Crystal  Space group  Theory  Result
La3NiPt2Zn3  P-62m  DFT-r2SCAN  avg. Bader charge (La) 1.46 e; avg. Bader charge (Ni) -0.78 e; avg. Bader charge (Pt) -1.55 e; avg. Bader charge (Zn) -0.17 e
Rh4PtZn5  P4/mmm  DFT-r2SCAN  avg. Bader charge (Rh) -0.47 e; avg. Bader charge (Pt) -0.67 e; avg. Bader charge (Zn) 0.51 e
Sb(TeO3)Cl  Pnma  r²SCAN+rVV10  avg. Bader charge (Sb) 2.00 e; avg. Bader charge (Te) 2.42 e; avg. Bader charge (Cl) -0.72 e; avg. Bader charge (O) -1.23 e
Y2Rh5Ge2Bi  P4/mbm  DFT-r2SCAN  avg. Bader charge (Y) 1.76 e; avg. Bader charge (Rh) -0.76 e; avg. Bader charge (Ge) 0.06 e; avg. Bader charge (Bi) 0.15 e